Computed values

According to r²SCAN, Liᵢ in Pb₂ZrTiO₆ (lead zirconium titanium oxide) (R3m) has a minimum Li–O interatomic distance in charge state +1 of 1.97 Å.